Calculated properties

Q: What does LDA (VWN) give for calcium zinc silicide (CaZn$_2$Si$_2$) (space group P4/nmm)?
A: The density of states within about 0.2 eV of the Fermi level is 0.208 states/eV per atom.

Q: What does GGA-PBE give for CaCu5-type LaCo5 (space group P6/mmm) (+1.5% biaxial strain in the (0001) plane)?
A: The lattice constant a is 5.111 Å, the lattice constant c is 3.896 Å, the density is 8.168 g/cm³, the mean distance to the nearest neighbour is 2.528 Å, the shortest distance from Co to its first shell of neighbours is 2.444 Å and the longest distance from Co to its first shell of neighbours is 2.556 Å.
When unstrained LaCo5 (P6/mmm) is measured, a = 5.105, c = 3.966 Å and the density is 8.03 g/cm³ (X-ray density).